Within HSE, rhombohedral tin zirconium bromide SnZrBr6 (No. 148) is found to have a computed electronic band gap of 2.57 eV.